DFT results

Within DFT-r2SCAN, ordered Cd0.875Hg0.125S0.875Se0.125 [R3m, rhombohedral] (-1% uniaxial strain along [0001]) is found to have an energy difference ΔE with respect to the unstrained lattice of 0.623 meV per atom and a uniaxial stress (+ tensile, − compressive) of -0.649 GPa.
PdIn2 [I4/mcm, tetragonal] was studied in DFT-PBEsol, where its computed band gap equals 0.00 eV.